Computed values

Calculations on β-copper monoiodide in P-3m1 with RS-DDH yield a calculated lowest direct bandgap of 3.288 eV. Measurements on CuI (F-43m) find a band gap of 3.0 eV (approximate).